[rVV10] monoclinic HfVS₂Se₂ in Cm: density of states within about 0.4 eV of the Fermi energy = 0.518 states/eV per atom, spin polarisation near the Fermi level = 74.25 %, largest on-site spin moment = 1.159 μB
[vdW-DF-cx] Ti10CuSb5 in C2, neutral O interstitial, 32-atom cell: density of states within about 0.4 eV of the Fermi energy = 0.883 states/eV per atom
[r²SCAN+D3(BJ)] Hf6In2N in Fm-3m: density of states within about 0.4 eV of the Fermi energy = 0.755 states/eV per atom
[HSE06] Si4CGe3 in Cm: density of states within about 0.4 eV of the Fermi energy = 0.042 states/eV per atom
[r²SCAN+D3(BJ)-ATM] tetragonal Ti₂Pt₉Ge in P4/mmm: density of states within about 0.4 eV of the Fermi energy = 0.499 states/eV per atom
[PBEsol] FePdPt3 in Cm: density of states within about 0.4 eV of the Fermi energy = 1.155 states/eV per atom, spin polarisation near the Fermi level = -15.16 %, G_VRH = 82.65 GPa, E_Hill = 222.7 GPa, frequency of the highest optical mode at Γ in the computed cell = 199.0 cm⁻¹, largest on-site spin moment = 3.149 μB
[r2SCAN] triclinic In₄Ga₃As₂Sb₅ in P1, neutral As vacancy defect (next to 4 Ga and 2 In), 28-atom cell: density of states within about 0.4 eV of the Fermi energy = 0.419 states/eV per atom
[mBEEF] Mg5YPt in Cmcm: density of states within about 0.4 eV of the Fermi energy = 0.464 states/eV per atom